Calculated properties

compound & symmetry & theory & remark & highest zone-center phonon frequency [cm⁻¹] \\
\hline
orthorhombic TaAlO$_{4}$ & Cmmm & GGA-PBEsol & without LO-TO splitting & 843 \\